DFT results

initially bare Si(100), with buckled dimers (p(2×2)), after adsorbing 10.2 Br per nm², removal of one surface atom as SiBr3(g), 1.18 nm² cell
functional: rev-vdW-DF2//r²SCAN+rVV10
remark: not checked against measurements; a rebuilt layer, which a real surface needn't reach; an upper bound
removal energy at the easiest site found, with any ligands taken from the surface: 2.37 eV

HCl-dosed m-ZrO2(-111), initially clean, at an uptake of 5.3 HCl nm⁻², removal of one surface atom as H2O(g), surface area of 1.33 nm² per cell
functional: rev-vdW-DF2//r²SCAN+rVV10
remark: not checked against measurements; a rebuilt layer, which a real surface needn't reach; an upper bound
removal energy at the easiest site found, with any ligands taken from the surface: 1.34 eV

initially clean AlN(10-10) with 4.3 adsorbed HF molecules per nm², removal of one surface atom as AlF3(g), surface area of 0.93 nm² per cell
functional: r²SCAN+rVV10
remark: not checked against measurements; an upper bound
removal energy at the easiest site found, with any ligands taken from the surface: 7.57 eV

surface obtained from bare a-HfO2 by exchanging 2.5 O per nm² for 2 F apiece, removal of one surface atom as HfF4(g), surface area of 1.20 nm² per cell
functional: rev-vdW-DF2//r²SCAN+rVV10
remark: not checked against measurements; a rebuilt layer, which a real surface needn't reach; an upper bound; one patch of a glass that a learned potential made
removal energy at the easiest site found, with any ligands taken from the surface: 5.35 eV

Al(111) + 14.5 O/nm² (adsorbed on the bare surface), removal of one surface atom as AlO(g), surface area of 0.83 nm² per cell
functional: RPBE//r²SCAN+rVV10
remark: not checked against measurements; an upper bound
removal energy at the easiest site found, with any ligands taken from the surface: 6.87 eV

4H-SiC(0001) with 1 ML of OH atop Si, after OH-to-F exchange at 12.2 sites per nm², removal of one surface atom as SiF(g), surface area of 0.98 nm² per cell
functional: rev-vdW-DF2//r²SCAN+rVV10
remark: not checked against measurements; a rebuilt layer, which a real surface needn't reach; an upper bound; on the hexagonally stacked one of this polytype's two terraces; the starting surface has a lower form
removal energy at the easiest site found, with any ligands taken from the surface: 9.26 eV

clean (101) surface of anatase TiO2 with 2.6 O nm⁻² exchanged for F at a ratio of 2 F per O, removal of one surface atom as TiF4(g), surface area of 1.16 nm² per cell
functional: r²SCAN+rVV10
remark: not checked against measurements; an upper bound
removal energy at the easiest site found, with any ligands taken from the surface: 3.68 eV

InP(110) surface carrying 8.2 adsorbed chlorine atoms per nm², with no adsorbates beforehand, removal of one surface atom as InCl3(g), surface area of 1.47 nm² per cell
functional: r²SCAN+rVV10
remark: not checked against measurements; a rebuilt layer, which a real surface needn't reach; an upper bound
removal energy at the easiest site found, with any ligands taken from the surface: 2.57 eV

surface obtained from bare a-InGaZnO4 by exchanging 1.7 O per nm² for 2 Cl apiece, removal of one surface atom as ZnCl2(g), surface area of 1.16 nm² per cell
functional: r²SCAN+rVV10
remark: not checked against measurements; an upper bound; one patch of a glass that a learned potential made
removal energy at the easiest site found, with any ligands taken from the surface: 3.38 eV

Cu(110) + 1.4 I/nm² (adsorbed on the bare surface), removal of one surface atom as Cu(g), surface area of 0.72 nm² per cell
functional: r²SCAN+rVV10
remark: not checked against measurements; an upper bound
removal energy at the easiest site found, with any ligands taken from the surface: 4.41 eV

RuAl(110) surface carrying 12.0 adsorbed bromine atoms per nm², with no adsorbates beforehand, removal of one surface atom as RuBr4(g), surface area of 1.00 nm² per cell
functional: rev-vdW-DF2//r²SCAN+rVV10
remark: not checked against measurements; a rebuilt layer, which a real surface needn't reach; an upper bound; r2SCAN+rVV10's magnetism here may be an artefact
removal energy at the easiest site found, with any ligands taken from the surface: 5.14 eV

initially bare Si0.5Ge0.5(100), with buckled dimers (p(2×2)), after adsorbing 4.9 F per nm², removal of one surface atom as SiF3(g), surface area of 1.23 nm² per cell
functional: HSE06//r²SCAN+rVV10
remark: not checked against measurements; a rebuilt layer, which a real surface needn't reach; an upper bound; one random arrangement of the alloy
removal energy at the easiest site found, with any ligands taken from the surface: 2.68 eV

initially bare α-Al2O3(0001), after adsorbing 10.2 HF per nm², removal of one surface atom as H2O(g), 1.37 nm² cell
functional: rev-vdW-DF2//r²SCAN+rVV10
remark: not checked against measurements; a rebuilt layer, which a real surface needn't reach; an upper bound
removal energy at the easiest site found, with any ligands taken from the surface: 1.10 eV

hydroxylated (111) surface of MgO bearing 13.1 bridging OH groups per nm², following uptake of 8.7 HF molecules per nm², removal of one surface atom as H2O(g), surface area of 0.92 nm² per cell
functional: r²SCAN+rVV10
remark: not checked against measurements; a rebuilt layer, which a real surface needn't reach; an upper bound
removal energy at the easiest site found, with any ligands taken from the surface: 1.00 eV

hydroxylated wurtzite ZnO(0001), with 5.6 bridging OH per nm², after adsorbing 7.4 HF per nm², removal of one surface atom as H2O(g), 1.08 nm² cell
functional: RPBE//r²SCAN+rVV10
remark: not checked against measurements; a rebuilt layer, which a real surface needn't reach; an upper bound; the polar slab has an unscreened field
removal energy at the easiest site found, with any ligands taken from the surface: 0.15 eV

initially clean bixbyite Y2O3(111) after adsorption of 6.2 HCl/nm², removal of one surface atom as YCl3(g), surface area of 1.94 nm² per cell
functional: HSE06//r²SCAN+rVV10
remark: not checked against measurements; a rebuilt layer, which a real surface needn't reach; an upper bound
removal energy at the easiest site found, with any ligands taken from the surface: 5.02 eV

initially bare Ge(100), with buckled dimers (p(2×2)), after adsorbing 7.8 H per nm², removal of one surface atom as GeH2(g), 1.28 nm² cell
functional: rev-vdW-DF2//r²SCAN+rVV10
remark: not checked against measurements; a rebuilt layer, which a real surface needn't reach; an upper bound
removal energy at the easiest site found, with any ligands taken from the surface: 3.29 eV

a-SiO2 (free OH termination) + 5.5 HF(ads)/nm² in a rearranged geometry, removal of one surface atom as SiF4(g), surface area of 1.45 nm² per cell
functional: rev-vdW-DF2//r²SCAN+rVV10
remark: not checked against measurements; a rebuilt layer, which a real surface needn't reach; an upper bound; one patch of a glass that a learned potential made
removal energy at the easiest site found, with any ligands taken from the surface: 0.79 eV

monolayer MoS2, after adsorbing 5.7 F per nm², removal of one surface atom as SF4(g), 1.40 nm² cell
functional: RPBE//r²SCAN+rVV10
remark: not checked against measurements; a rebuilt layer, which a real surface needn't reach; an upper bound; its electronic state is in doubt
removal energy at the easiest site found, with any ligands taken from the surface: 1.37 eV

initially bare Mo(100), after adsorbing 5.1 F per nm², removal of one surface atom as Mo(g), 0.79 nm² cell
functional: r²SCAN+rVV10
remark: not checked against measurements; an upper bound; r2SCAN+rVV10's magnetism here may be an artefact
removal energy at the easiest site found, with any ligands taken from the surface: 6.26 eV

initially bare TiN(100), after adsorbing 2.8 H per nm², removal of one surface atom as TiH(g), 0.71 nm² cell
functional: rev-vdW-DF2//r²SCAN+rVV10
remark: not checked against measurements; an upper bound
removal energy at the easiest site found, with any ligands taken from the surface: 8.32 eV